compound & space group & system & method & remark & ΔE vs. lowest-energy terrace site [eV] \\
\hline
Rh & No. 225 & atomic N adsorbate on the (111)-oriented surface, stepped (332) slab, no reconstruction, step type: B (close-packed, triangular microfacet), terrace width: 12.3 Å, coverage: 1 N per 8.0 Å of step, site: fcc hollow at step, Rh coordination: 2 edge + 1 terrace & r²SCAN+rVV10 on rescaled PBEsol geometries & not checked against measurements; run without spin, though the metal is nearly magnetic & 0.09 \\
Ir & No. 225 & atomic Cl adsorbate on the (111)-oriented surface, unreconstructed vicinal (332), close-packed B-type steps (triangular microfacet), terrace width 12.5 Å, one Cl per 8.1 Å of step length, Cl at a step site bound to 2 step-edge Ir & r²SCAN+rVV10 on rescaled PBEsol geometries & not checked against measurements & -0.57 \\
Cu & Fm-3m & adsorbed atomic B on the (111) surface, unreconstructed, with the A step (close-packed, with a square microfacet), on the vicinal (557) surface with terraces 12.4 Å wide, one B per 7.6 Å of step, with B in the terrace's middle, in an fcc hollow, bonded to 3 Cu of the terrace & r²SCAN+rVV10 on rescaled PBEsol geometries & not checked against measurements & 0.00 \\